formula	case	theory	remark	elastic constant C44 [GPa]	elastic constant C55 [GPa]	elastic constant C66 [GPa]
polar orthorhombic (Pca21) ZrO2 with Y on 12.5% of the cation sites and F on 6.25% of the anion sites	stress-free, one quasi-random Zr28Y4O60F4 cell, single domain, axis 1 the long one and 3 along the polarization as counted from fluorite	DFT-PBEsol	not checked against measurements	75	77	106
manganese-doped Hf0.5Zr0.5O2 in the polar Pca2_1 phase, Mn on 6.25% of cation sites with compensating V_O on 3.12% of O sites	mechanically free, single Hf15Zr15Mn2O62 SQS, monodomain, long axis as 1, polarization as 3, sign of P taken from the fluorite reference	hybrid DFT (HSE06)	not checked against measurements	81	72	107
Pca2_1 ZrO2:Sc with 6.25% Sc on the cation sublattice and 1.56% compensating plus 1.56% uncompensated V_O on the O sublattice	mechanically free, single Zr30Sc2O62 SQS, monodomain, long axis as 1, polarization as 3, sign of P taken from the fluorite reference	r2SCAN+rVV10	not checked against measurements	79	81	111
aluminum-doped ZrO2 in the polar Pca2_1 phase, Al on 6.25% of cation sites with compensating V_O on 1.56% of O sites	(111) film with ε_xx = ε_yy = +2% in the film plane, one quasirandom Zr30Al2O63 supercell, monodomain, index 1 for the long axis, index 3 for the polarization direction relative to fluorite	DFT (r2SCAN)	not checked against measurements	67	-10	71